Simulation summary

The interstitial Frank partial in indium(III) phosphide (InP) in F4̄3m (1/3⟨111⟩ partial dislocation, line along ⟨110⟩, fault in the (111) plane, core configuration of lowest energy found, periodic dipoles with 21 Å between cores) was studied in r²SCAN (remark: not checked against measurements; the cell has little or no gap, so it may not be converged), where its shortest In-P bond length at the In core equals 2.49 angstrom, its maximum In–P bond length at the In core equals 2.76 angstrom, its shortest In–In bond in the In dislocation core equals 2.80 angstrom and its largest In–In bond distance at the In core equals 2.88 angstrom.